First-principles data

* low-density amorphous structure of InGaZnO4 at 5.24 grams per cubic centimetre, In atom (bonded to 6 O; 3.94 Å from the defect) at an O vacancy (charge 0; the missing O was bonded to 2 In and 1 Ga; nearest metals In at 2.4 Å, In at 2.5 Å, Ga at 3.1 Å, Ga at 3.4 Å and In at 3.5 Å): DFT (r2SCAN) (remark: such values missed their lab check, which had only other elements; a learned potential made the glass) quadrupole coupling C_Q of ¹¹⁵In 144 MHz, field-gradient asymmetry η 0.89